PET-OMAD-S+D3(BJ) (machine-learned potential) run on BeZn4SeTe4 (Imm2), +0.75% biaxial strain in the (001) plane finished: energy relative to the unstrained cell = 0.566 meV/atom, mean in-plane stress, positive in tension = 0.505 GPa
PBEsol run on tetragonal GaAl2P2As (I-4m2), (001) biaxial strain, ε∥ = +4.5%, ε⊥ = 0 finished: energy relative to the unstrained cell = 43.95 meV/atom, mean in-plane stress, positive in tension = 6.759 GPa
r2SCAN run on wurtzite zinc sulfide, +2.25% strain along the [1-100] axis, no transverse cell relaxation finished: energy relative to the unstrained cell = 3.664 meV/atom, uniaxial stress, positive in tension = 2.804 GPa
r2SCAN run on trigonal NbGaF6 (P312), (0001)-plane biaxial strain: -0.8% (remark: doubtful: it relaxed to a cell whose proportions differ from the given one's by over 8%) finished: energy relative to the unstrained cell = 0.066 meV/atom, mean in-plane stress, positive in tension = -0.079 GPa
PBEsol run on tetragonal Zn3S2Te (I-4m2), (001) biaxial strain, ε∥ = +3.6%, ε⊥ = 0 finished: energy relative to the unstrained cell = 21.66 meV/atom, mean in-plane stress, positive in tension = 4.609 GPa
LDA run on trigonal In2NP (P3m1), (0001)-plane biaxial strain: -1.5% finished: energy relative to the unstrained cell = 4.582 meV/atom, mean in-plane stress, positive in tension = -2.569 GPa
rVV10 run on monoclinic Al2S2ClBr (Cm), (010)-plane biaxial strain: +2.4% finished: energy relative to the unstrained cell = 2.478 meV/atom, mean in-plane stress, positive in tension = 0.688 GPa
r2SCAN run on monoclinic CdIn2GeSbAs3 (Cm), +1.5% strain along the [010] axis, no transverse cell relaxation finished: energy relative to the unstrained cell = 1.864 meV/atom, uniaxial stress, positive in tension = 1.379 GPa
MACE-MPA-0 (machine-learned potential) run on trigonal Mg3Cd3Se5Te (P3m1), -1.6% strain applied along the [0001] axis finished: energy relative to the unstrained cell = 1.223 meV/atom, uniaxial stress, positive in tension = -0.813 GPa
PBEsol run on monoclinic HgZnSeS (Cc), -2.4% strain applied along the [010] axis finished: energy relative to the unstrained cell = 2.725 meV/atom, uniaxial stress, positive in tension = -1.524 GPa
r2SCAN run on tetragonal Cu2CdTiS4 (I-42m), -0.5% strain applied along the [100] axis finished: energy relative to the unstrained cell = 0.063 meV/atom, uniaxial stress, positive in tension = -0.199 GPa
r2SCAN run on full-Heusler Ba2AuSb, (001)-plane biaxial strain: +4.5% finished: energy relative to the unstrained cell = 32.12 meV/atom, mean in-plane stress, positive in tension = 3.183 GPa
HSE12s run on hcp Au (P63/mmc), +1% uniaxial strain along [11-20] (remark: doubtful: the k-mesh, or the interpolation on it, may be too coarse) finished: energy relative to the unstrained cell = -0.060 meV/atom, uniaxial stress, positive in tension = 0.164 GPa
PET-MAD-S 1.6 (machine-learned potential) run on FeB-type titanium monosilicide, (100) biaxial strain, ε∥ = +1.6%, ε⊥ = 0 finished: energy relative to the unstrained cell = 8.027 meV/atom, mean in-plane stress, positive in tension = 5.258 GPa
r²SCAN+D3(BJ)-ATM run on orthorhombic Ag2HgGeSe2Te2 (Fmm2), +3% strain along the [100] axis, no transverse cell relaxation finished: energy relative to the unstrained cell = 4.743 meV/atom, uniaxial stress, positive in tension = 1.677 GPa
MACE-MPA-0 (machine-learned potential) run on orthorhombic AlBP2 (Pmn2_1), +2.4% strain along the [001] axis, no transverse cell relaxation finished: energy relative to the unstrained cell = 4.078 meV/atom, uniaxial stress, positive in tension = 3.416 GPa
MACE-MPA-0 (machine-learned potential) run on orthorhombic CsRbLi2Zn2O4 (C222), -2% strain applied along the [001] axis finished: energy relative to the unstrained cell = 1.822 meV/atom, uniaxial stress, positive in tension = -1.907 GPa
PET-OMat-S+D3(BJ) (machine-learned potential) run on orthorhombic Hg3ZnS2Te2 (Pmm2), (001)-plane biaxial strain: -1.2% finished: energy relative to the unstrained cell = 1.096 meV/atom, mean in-plane stress, positive in tension = -0.510 GPa
CHGNet 0.3.0 (machine-learned potential) run on orthorhombic Ca2Pt5AuAl4 (Cmmm), -0.75% strain applied along the [001] axis finished: energy relative to the unstrained cell = 0.371 meV/atom, uniaxial stress, positive in tension = -0.854 GPa
rigid-ion Morse (force field) run on calcium titanate-type magnesium aluminate, +1% strain applied along the [001] axis finished: energy relative to the unstrained cell = 0.788 meV/atom, uniaxial stress, positive in tension = 2.959 GPa
PET-OMAD-S (machine-learned potential) run on tetragonal WPd3 (I4/mmm), +2% strain applied along the [110] axis finished: energy relative to the unstrained cell = 4.667 meV/atom, uniaxial stress, positive in tension = 4.856 GPa
r2SCAN run on cubic carbon (Fd-3m), +2.4% strain applied along the [111] axis finished: energy relative to the unstrained cell = 11.56 meV/atom, uniaxial stress, positive in tension = 27.13 GPa
PET-OMat-S (machine-learned potential) run on hexagonal GaBr2I (P6_3/mmc), (11-20) biaxial strain, ε∥ = -1.5%, ε⊥ = 0 finished: energy relative to the unstrained cell = 2.526 meV/atom, mean in-plane stress, positive in tension = -0.640 GPa
r²SCAN+D4 run on zinc-blende BP (F-43m), +3% shear strain between [110] and [001] finished: energy relative to the unstrained cell = 6.557 meV/atom, shear stress = 6.088 GPa